Calculated properties

rocksalt TbTe (under biaxial strain of -2% in the (110) plane) was studied in PBEsol, where its crystallographic density Dx equals 8.390 g cm⁻³, its average nearest-neighbor distance ⟨dNN⟩ equals 3.012 angstrom, its d_min(Te–first shell) equals 3.012 angstrom and its distance from tellurium to the furthest atom in its first coordination sphere equals 3.069 angstrom.

RbKZnSe (F-43m) was studied in PBEsol, where its crystallographic density Dx equals 3.552 g cm⁻³, its average nearest-neighbor distance ⟨dNN⟩ equals 3.443 angstrom, its a equals 7.952 angstrom and its average distance from the Se site to its 8 nearest neighbors equals 3.443 angstrom.

MgTiCu4 (F-43m) was studied in r²SCAN, where its crystallographic density Dx equals 6.659 g cm⁻³, its average nearest-neighbor distance ⟨dNN⟩ equals 2.572 angstrom, its a equals 6.879 angstrom and its average distance from the Ti site to its 16 nearest neighbors equals 2.884 angstrom.

TlSnGaF6 (P3) was studied in rev-vdW-DF2, where its crystallographic density Dx equals 5.738 g cm⁻³, its average nearest-neighbor distance ⟨dNN⟩ equals 2.054 angstrom, its a equals 5.753 angstrom, its unit-cell edge length c equals 5.117 angstrom and its average distance from the Tl site to its 9 nearest neighbors equals 2.934 angstrom.

Within r²SCAN, FeAlGe (Pnma) is found to have a crystallographic density Dx of 6.588 g cm⁻³, an average nearest-neighbor distance ⟨dNN⟩ of 2.503 angstrom, an a of 6.270 angstrom, a b-axis length of 3.180 angstrom, a unit-cell edge length c of 7.863 angstrom and a shortest distance between iron and a neighbouring atom of 2.531 angstrom.

Within r²SCAN, SrIrNiBiSb (P4/nmm) is found to have a crystallographic density Dx of 10.10 g cm⁻³, an average nearest-neighbor distance ⟨dNN⟩ of 2.745 angstrom, an a of 4.541 angstrom, a unit-cell edge length c of 10.68 angstrom and an average distance from the Ir site to its 4 nearest neighbors of 2.687 angstrom.

Within r²SCAN, NaHg (Pm-3m) is found to have a crystallographic density Dx of 7.530 g cm⁻³, an average nearest-neighbor distance ⟨dNN⟩ of 3.176 angstrom, an a of 3.667 angstrom and a shortest distance between mercury and a neighbouring atom of 3.176 angstrom.

Within PBEsol, FeCu3C6N6 (P-31m) is found to have a crystallographic density Dx of 2.600 g cm⁻³, an average nearest-neighbor distance ⟨dNN⟩ of 1.331 angstrom, a d_min(Fe–first shell) of 1.858 angstrom and a distance from iron to the furthest atom in its first coordination sphere of 1.858 angstrom.